DFT results

r2SCAN predicts that Cs3Cr2O8H (C2/c) has a V/N of 19 Å³/atom.
r2SCAN predicts that Ni₂TaB₄ (Immm, orthorhombic) has a V/N of 9 Å³/atom.
r2SCAN+rVV10 predicts that Sn₆Sb₂AsTe₃ (C2/m, monoclinic) has a V/N of 29 Å³/atom.
r2SCAN gives Cr₅RaSe₈ (C2/m, monoclinic) a V/N of 22 Å³/atom.
r2SCAN predicts that Ca₂N₂At (C2/c, monoclinic) has a V/N of 21 Å³/atom.
r2SCAN gives IrRhGe₄ (C2/c, monoclinic) a V/N of 17 Å³/atom.
r2SCAN+U predicts that FeZnRb₅CsO₅ (Cm, monoclinic) has a V/N of 23 Å³/atom.
r2SCAN predicts that Ag2AuBi (P4/mmm) has a V/N of 20 Å³/atom.
r2SCAN predicts that Ni₃V₂Ge (P6₃/mmc, hexagonal) has a V/N of 12 Å³/atom.
r2SCAN gives K2PtPu3O12 (P1) a V/N of 18 Å³/atom.
r2SCAN gives Y4CO3 (P2/c) a V/N of 15 Å³/atom.
r2SCAN+U+rVV10 predicts that Mn₃F₈ (Cc, monoclinic) has a V/N of 13 Å³/atom.
r2SCAN predicts that Y2Pt2In (Cmmm) has a V/N of 23 Å³/atom.
r2SCAN+rVV10 gives C₁₁H₁₄O₂S (P2₁, monoclinic) a V/N of 9 Å³/atom.
r2SCAN predicts that AuPd₂Ti₂ (Cmcm, orthorhombic) has a V/N of 16 Å³/atom.
r2SCAN+rVV10 predicts that PaCs₂I₅Br (I4mm, tetragonal) has a V/N of 45 Å³/atom.
r2SCAN predicts that Au₄Cu₄Ge (I4/mmm, tetragonal) has a V/N of 15 Å³/atom.
r2SCAN gives Au₂Ca₃Sr₂ (C2/m, monoclinic) a V/N of 35 Å³/atom.
r2SCAN+U predicts that Mn₂OF₃ (Cmcm, orthorhombic) has a V/N of 12 Å³/atom.
r2SCAN gives Mg₂Li₂Si₄O₁₁ (P1̄, triclinic) a V/N of 11 Å³/atom.
r2SCAN+rVV10 predicts that Bi₂ZnCs₄ (C222₁, orthorhombic) has a V/N of 49 Å³/atom.
r2SCAN predicts that AlAgMg₄ (I422, tetragonal) has a V/N of 21 Å³/atom.
r2SCAN predicts that Au₅AgSi (P4/mmm, tetragonal) has a V/N of 18 Å³/atom.
r2SCAN+rVV10 predicts that Pb₅GeSe₆ (C2/m, monoclinic) has a V/N of 28 Å³/atom.
r2SCAN predicts that Sn₃Rh₂Ti₃ (P6̄2m, hexagonal) has a V/N of 18 Å³/atom.
r2SCAN+U predicts that V(OH)F (P212121) has a V/N of 10 Å³/atom.
r2SCAN predicts that Na3WO3F3 (R3) has a V/N of 13 Å³/atom.
r2SCAN gives Rh₉CrW₂ (P4/mmm, tetragonal) a V/N of 14 Å³/atom.
r2SCAN+rVV10 predicts that Cu₃Sr₆P₅ (P4₂mc, tetragonal) has a V/N of 29 Å³/atom.
r2SCAN gives GaNbTaC (P6̄m2, hexagonal) a V/N of 14 Å³/atom.
r2SCAN gives Rh₈SbTe₂ (Immm, orthorhombic) a V/N of 16 Å³/atom.
r2SCAN gives PdRh₉Fe₂ (P4/mmm, tetragonal) a V/N of 14 Å³/atom.